Calculated properties

Calculations on the band of the rock of CH3 bonded to Al and Ru (the lower in wavenumber of 2 such; one mode per cell) at the reacting site after the step AlMe3 → AlMe2* + Me* on uncovered (0001) face of ruthenium (computational cell 1.0 nm² in area) with r²SCAN+rVV10 (remark: such values missed their lab check in r2SCAN+rVV10; the product may have lower forms) yield a ν̃_harm of 520 1/cm. Calculations on the band of the antisymmetric Si-N stretch of NH bonded to two Si (one mode per cell) at the reacting site before the step N-H* + HfCl4 → N-HfCl3* + HCl on β-Si₃N₄(0001) with NH₂ and NH coverages of 6.0 and 6.0 nm⁻² (computational cell 1.5 nm² in area) with r²SCAN+rVV10 (remark: such values missed their lab check in r2SCAN+rVV10; less sure, as it couples to atoms that were held) yield a ν̃_harm of 950 1/cm. With rev-vdW-DF2, we obtain for the band of the antisymmetric Mo-O stretch of O bonded to Hf and Mo (2 modes per cell) at the reacting site before the step O-MoO2Cl* + H2O → O-MoO2(OH)* + HCl (earlier: MoO2Cl2 binds at O-H and loses Cl as HCl) on hydroxylated monoclinic HfO2(-111), with 2.3 terminal OH and 2.3 bridging OH per nm² (1.3 nm² cell) (remark: such values missed their lab check in r2SCAN+rVV10) an intensity-weighted mean harmonic frequency of 799 1/cm. Calculations on a loss peak (mostly the Si-O stretch of O bonded to Hf and Si) in the infrared difference spectrum (after less before, reacting groups only, field normal to the surface, 20 cm-1 line width) of the step O-HfCl3* + H → O-HfCl2* + HCl (earlier: HfCl4 binds at O-H and loses Cl as HCl) on low-cristobalite SiO₂(101) (single-silanol coverage: 4.9 nm⁻²) (computational cell 1.6 nm² in area) with r²SCAN+rVV10 (remark: such values missed their lab check in r2SCAN+rVV10; the product may have lower forms) yield a ν̃_harm of 1026 1/cm. Calculations on the band of the Ga-O stretch of O bonded to Ga and Zn (mixed with the motion of the slab's own bonds; Zn-O stretch of O bonded to Ga and Zn; one mode per cell) at the reacting site after the step O-H* + O-ZnEt* → (O)2Zn* + C2H6 (earlier: ZnEt2 binds at O-H and loses Et as C2H6) on amorphous InGaZnO4 with 6.9 OH per nm² (1.2 nm² cell) with GGA-PBEsol (remark: such values missed their lab check in r2SCAN+rVV10; one small patch, and a learned potential made the glass; the product may have lower forms) yield a ν̃_harm of 605 1/cm. With r²SCAN, we obtain for Si(Ge) in alpha-quartz germanium oxide [P3₁21] (charge 0, C2 symmetry, local vibrational mode: the 4th highest of 10, mostly of atoms other than the defect's Si) (remark: its lab check passed, but had no case like this; may lie within the host's longitudinal optical band) a ν_harm of 1012 1/cm. Calculations on the band of the Mo-O stretch of O bonded to Mo and two Zr (one mode per cell) at the reacting site after the step MoO2Cl2 → MoO2Cl* + Cl* on adsorbate-free monoclinic ZrO₂(1̄11) (computational cell 1.3 nm² in area) with GGA-PBEsol (remark: such values missed their lab check in r2SCAN+rVV10; the product may have lower forms) yield a ν̃_harm of 712 1/cm. With GGA-PBEsol, we obtain for the band of the rock of CH3 bonded to Si (mixed with the bend of OH bonded to Al; the higher in wavenumber of 2 such; 4 modes per cell) at the reacting site after the step O-H* + SiMe3(NMe2) → O-SiMe3* + HNMe2 on AlN(10-10), with one OH on each top Al and one H on each top N (0.9 nm² cell) (remark: the product may have lower forms) an intensity-weighted mean harmonic frequency of 840 1/cm. Calculations on the band of the O-H stretch of OH bonded to Si (one mode per cell) at the reacting site before the step O-H* + O-MoO2Cl* → (O)2MoO2* + HCl (earlier: MoO2Cl2 binds at O-H and loses Cl as HCl) on Si(100)-(2×1), with one OH and one H on each dimer, and every OH on the same side of the row (1.2 nm² cell) with r²SCAN+rVV10 yield a ν̃_harm of 3789 1/cm, a Morse estimate of the anharmonic vibrational wave number of 3600 1/cm and a harmonic frequency of the deuterated isotopologue (D replacing H) of 2759 1/cm. With r²SCAN, we obtain for a nearest-neighbor Sr(La)–Si(La) pair in hexagonal lanthanum(III) oxide (charge 0, C1 but nearly Cs symmetry, local vibrational mode: the 4th highest of 4) (remark: its lab check passed, but had no case like this) a ν_harm of 781 1/cm and a harmonic frequency with the defect's ²⁸Si replaced by ³⁰Si of 774 1/cm. With PBEsol at r²SCAN's lattice, we obtain for a nearest-neighbor Va(Ga)–B(Ga) pair in wurtzite gallium(III) nitride [P6₃mc] (charge 0, C1 symmetry, local vibrational mode: the 2nd highest of 6) (remark: the ground state's spin is unsure; may lie within the host's longitudinal optical band) a ν_harm of 743 1/cm. With GGA-PBEsol, we obtain for the band of the umbrella of CH3 bonded to Ga (one mode per cell) at the reacting site after the step GaMe3 → GaMe2* + Me* on bare Mo(110) (1.1 nm² cell) (remark: such values missed their lab check in r2SCAN+rVV10; the product may have lower forms) a ν̃_harm of 1133 1/cm. Calculations on a nearest-neighbor Hᵢ–Ti(Mg) pair in rock-salt magnesia (charge -1, C3v symmetry, local vibrational mode: the 2nd highest of 2, 2-fold degenerate) with RPBE at r²SCAN's lattice yield a ν_harm of 1595 1/cm. Calculations on a nearest-neighbor Oᵢ–Hf(Y) pair in cubic yttrium(III) oxide [Ia3̄] (charge -1, C1 symmetry, local vibrational mode: the 2nd highest of 3) with r²SCAN (remark: its lab check passed, but had no case like this; may lie within the host's longitudinal optical band) yield a ν_harm of 638 1/cm, a harmonic wavenumber after ¹⁶O → ¹⁸O isotopic substitution of the defect's oxygen of 633 1/cm and an ω_harm (¹⁶O → ¹⁸O at an O 2.49 Å from the defect O) of 632 1/cm. With rev-vdW-DF2, we obtain for the band of the P-Si stretch of Si bonded to three C and P (one mode per cell) at the reacting site after the step SiMe3(NMe2) → SiMe3* + NMe2* on clean InP(110) (computational cell 1.5 nm² in area) (remark: the product may have lower forms) a ν̃_harm of 410 1/cm. Calculations on a nearest-neighbor Si(Hf)–C(O) pair in ordered Hf₀.₅Zr₀.₅O₂ [Pc] (polar orthorhombic phase, Hf and Zr in alternate (001) planes, charge +2, at a 4-fold site of O, C1 symmetry, local vibrational mode: the 3rd highest of 3, shared by the defect's Si and C) with RPBE at r²SCAN's lattice (remark: its lab check passed, but had no case like this; may lie within the host's longitudinal optical band) yield a ν_harm of 810 1/cm. With rev-vdW-DF2, we obtain for the band of the symmetric W-O stretch of O bonded to Mo and two W (mixed with the Mo-O stretch of O bonded to Mo and two W; one mode per cell) at the reacting site after the step MoO2Cl2 → MoO2Cl* + Cl* on uncovered (110) face of tungsten (computational cell 1.1 nm² in area) (remark: such values missed their lab check in r2SCAN+rVV10; the product may have lower forms) a ν̃_harm of 427 1/cm. With PBEsol at r²SCAN's lattice, we obtain for a nearest-neighbor Hᵢ–N(C) pair in cubic carbon [Fd3̄m] (charge +1, C3v symmetry, local vibrational mode: the only one, mainly a stretch of N-H) (remark: rough, as the stretch pulls hard on its neighbours) a ν_harm of 2679 1/cm. With r²SCAN+rVV10, we obtain for a gain peak (mostly the Ge-H stretch of GeH bonded to three Si) in the infrared difference spectrum (after less before, reacting groups only, field normal to the surface, 20 cm-1 line width) of the step Si-H* + Hf(NEtMe)4 → Si-Hf(NEtMe)3* + HNEtMe on H-terminated Si₀.₅Ge₀.₅(100)-(2×1) (one H per dimer atom) (computational cell 1.2 nm² in area) (remark: one random arrangement of the alloy; the product may have lower forms) a ν̃_harm of 2045 1/cm. With GGA-PBEsol, we obtain for the band of the rock of CH3 bonded to Si (the higher in wavenumber of 2 such; 3 modes per cell) at the reacting site after the step SiMe3(NMe2) → SiMe3* + NMe2* on uncovered (100) face of copper (computational cell 1.0 nm² in area) (remark: such values missed their lab check in r2SCAN+rVV10; the product may have lower forms) an intensity-weighted mean harmonic frequency of 788 1/cm. Calculations on B on Ga's site next to Te on As's site in zinc-blende GaAs [F-43m] (charge +1, C3v symmetry, local vibrational mode: the 2nd highest of 2) with r²SCAN yield a ν_harm of 425 1/cm, a harmonic wavenumber for a supercell of 64 lattice sites with single-k-point sampling of 431 1/cm and a mode wavenumber in the harmonic approximation (defect B as B-10 rather than B-11) of 444 1/cm. With r²SCAN, we obtain for a nearest-neighbor Mg(Si)–Cl(C) pair in 4H-silicon carbide (4H polytype, charge 0, C1 symmetry, local vibrational mode: the only one, mostly of atoms other than the defect's Mg) (remark: may lie within the host's longitudinal optical band) a ν_harm of 970 1/cm. Calculations on the band of the symmetric Rh-C stretch of CH bonded to two C and Rh (mixed with the skeletal bend at CH bonded to two C and Rh; 2 modes per cell) at the reacting site before the step C5H5* + H* → CpH (earlier: CpH dissociates at a bond to H) on uncovered (111) face of rhodium (computational cell 1.0 nm² in area) with r²SCAN+rVV10 (remark: such values missed their lab check in r2SCAN+rVV10) yield an intensity-weighted mean harmonic frequency of 357 1/cm and a harmonic frequency of the deuterated isotopologue (D replacing H) of 353 1/cm. Calculations on the band of the antisymmetric stretch of H bonded to B and Ge (one mode per cell) at the reacting site after the step B2H6(g) → BH3* + BH3(g) (at two bonded surface atoms (bare Ge and bare Ge)) on otherwise H-covered Ge(110) (1.4 nm² cell) with GGA-PBEsol (remark: the product may have lower forms) yield a ν̃_harm of 1272 1/cm. With rev-vdW-DF2, we obtain for the band of the antisymmetric C-H stretch of CH2 bonded to C and Ir (one mode per cell) at the reacting site after the step ZnEt* → Zn* + Et* (earlier: ZnEt2 dissociates at its bond to Et) on bare Ir(111) (1.0 nm² cell) (remark: such values missed their lab check in r2SCAN+rVV10; the product may have lower forms) a ν̃_harm of 2973 1/cm. With r²SCAN, we obtain for Al on In's site next to Si on In's site in bixbyite In2O3 [Ia-3] (charge +1, C1 symmetry, local vibrational mode: the 3rd highest of 8 found about its light atoms, mainly a stretch of O-Si) (remark: its lab check passed, but had no case like this; the structure may be metastable in r2SCAN; the defect has a further local mode, which wasn't calculated) a ν_harm of 755 1/cm, a harmonic frequency with the defect's ²⁸Si replaced by ³⁰Si of 748 1/cm and a harmonic LVM frequency with one ¹⁶O located 1.70 Å from the defect Si replaced by ¹⁸O of 728 1/cm. With HSE06 at r²SCAN's lattice, we obtain for a nearest-neighbor C(Al)–C(Al) pair in alpha-aluminium oxide [R3̄c] (charge -2, Ci symmetry, local vibrational mode: the 2nd highest of 5, shared by the defect's C and C) (remark: its lab check passed, but had no case like this) a ν_harm of 1498 1/cm. Calculations on the band of the Mo-O stretch of O bonded to Mo and Ti (one mode per cell) at the reacting site after the step MoO2Cl2 → MoO2Cl* + Cl* on anatase TiO₂(101), bare (computational cell 1.2 nm² in area) with GGA-PBEsol (remark: such values missed their lab check in r2SCAN+rVV10; the product may have lower forms) yield a ν̃_harm of 864 1/cm. Calculations on a nearest-neighbor O(F)–Na(Ca) pair in α-calcium fluoride (charge +2, Cs symmetry, local vibrational mode: the 2nd highest of 2) with r²SCAN (remark: the structure may be metastable in r2SCAN; the structure changed as it relaxed) yield a ν_harm of 550 1/cm, a harmonic wavenumber for a supercell of 72 lattice sites with single-k-point sampling of 553 1/cm and a harmonic wavenumber after ¹⁶O → ¹⁸O isotopic substitution of the defect's oxygen of 533 1/cm. With GGA-PBEsol, we obtain for the band of the symmetric Mo-O stretch of O bonded to Ga and Mo (mixed with the Ga-O stretch of O bonded to Ga and Mo; one mode per cell) at the reacting site after the step MoO2Cl2 → MoO2Cl* + Cl* on pristine β-Ga₂O₃(010) (computational cell 1.4 nm² in area) (remark: such values missed their lab check in r2SCAN+rVV10; other bonds also changed, which the equation doesn't show; the product may have lower forms) a ν̃_harm of 858 1/cm. With r²SCAN, we obtain for Be on B's site next to interstitial H in cubic BAs [F-43m] (charge 0, Cs symmetry, local vibrational mode: the 4th highest of 5, a bend or wag of H across its bonds to Be and As, in a phonon gap) (remark: its lab check passed, but had no case like this) a ν_harm of 499 1/cm and an ω_harm (defect H → D) of 367 1/cm. Calculations on a nearest-neighbor Hᵢ–Mg(Ti) pair in antiferrodistortive strontium titanium oxide (charge -1, Cs symmetry, local vibrational mode: the 2nd highest of 3, a bend or wag of H across its bond to O) with r²SCAN (remark: the perfect host has unstable modes in r2SCAN) yield a ν_harm of 987 1/cm and a harmonic frequency with ²⁶Mg replacing ²⁴Mg at the defect's Mg site of 986 1/cm.